Computed values

compound	space group	method	average distance from In to its 4 nearest neighbors [Å]	average distance from Al to its 4 nearest neighbors [Å]
AlInGa₄As₆	No. 8	DFT-PBEsol	2.604	2.467